First-principles data

When negative charge carriers (e⁻) in trigonal Zn$_2$SnF$_6$ (space group P-31m, no. 162) is calculated with HSE06 + SOC, the S at carrier concentration 1e+18 cm⁻³ and T = 300 K is -418 μV K⁻¹, the S at carrier concentration 1e+19 cm⁻³ and T = 300 K is -226 μV K⁻¹ and the S at carrier concentration 1e+20 cm⁻³ and T = 300 K is -76 μV K⁻¹.